Computed values

HSE06 run on PdSrTeO6 [P312, #149] finished: theoretical minimum vertical gap between the valence and conduction bands = 3.46 eV, theoretical energy gap including spin-orbit interaction = 3.38 eV, theoretical lowest direct energy gap with spin–orbit effects = 3.41 eV
HSE06 run on rubidium lithium zirconium telluride (Rb2Li2ZrTe4) [C222, #21] finished: theoretical minimum vertical gap between the valence and conduction bands = 2.25 eV, theoretical energy gap including spin-orbit interaction = 2.22 eV, theoretical lowest direct energy gap with spin–orbit effects = 2.22 eV
r²SCAN run on AcPO4 [P2_1/c, #14] finished: theoretical minimum vertical gap between the valence and conduction bands = 6.55 eV, theoretical energy gap including spin-orbit interaction = 6.45 eV
HSE06 run on SnO5S [C2/c, #15] finished: theoretical minimum vertical gap between the valence and conduction bands = 4.97 eV, theoretical energy gap including spin-orbit interaction = 4.94 eV, theoretical lowest direct energy gap with spin–orbit effects = 4.98 eV
HSE06 run on K2MgCuH5 [Cmc21] finished: theoretical minimum vertical gap between the valence and conduction bands = 3.80 eV, theoretical energy gap including spin-orbit interaction = 3.42 eV
HSE06 run on potassium strontium cobalt bromide (KSrCoBr5) [C2/c, #15] finished: theoretical minimum vertical gap between the valence and conduction bands = 4.34 eV
HSE06 run on lanthanum palladium scandium oxide (La2PdScO6) [C2/m, #12] finished: theoretical minimum vertical gap between the valence and conduction bands = 2.59 eV
HSE06 run on KTl4F5 [I4/m] finished: theoretical minimum vertical gap between the valence and conduction bands = 4.15 eV, theoretical energy gap including spin-orbit interaction = 3.78 eV, theoretical lowest direct energy gap with spin–orbit effects = 3.99 eV
r²SCAN run on lithium neptunium selenide (Li8NpSe6) [R-3, #148] finished: theoretical minimum vertical gap between the valence and conduction bands = 1.55 eV, theoretical energy gap including spin-orbit interaction = 1.35 eV
HSE06 run on potassium silver plutonium oxide (K3AgPu2O9) [P-3m1, #164] finished: theoretical minimum vertical gap between the valence and conduction bands = 2.10 eV
HSE06 run on MgMn2(PO4)2 [P-1] finished: theoretical minimum vertical gap between the valence and conduction bands = 4.96 eV
r²SCAN run on potassium zirconium tungsten nitride (K2ZrWN4) [I-4, #82] finished: theoretical minimum vertical gap between the valence and conduction bands = 2.90 eV, theoretical energy gap including spin-orbit interaction = 2.83 eV